r2SCAN+D3(BJ) predicts that Li3PO4 (lithium phosphate) (P-3m1) has an effective mass of electrons of 0.66 mₑ.